First-principles data

O-deficient site (V_O) with added H close to the a-HfO$_2$/a-Al$_2$O$_3$ interface (5.0 Å into the amorphous Al2O3 from interface 1) was studied in HISS (remark: one site in one model; shallow levels aren't counted; the passivant doesn't stay bonded at the defect; includes a wider rearrangement of the stack; its depth differs with its charge), where its energetically favored charge state with the Fermi level at the top of the valence band of amorphous HfO$_2$ equals 3 e and its q(E$_F$ = E$_{CBM}$), a-HfO$_2$ equals -1 e.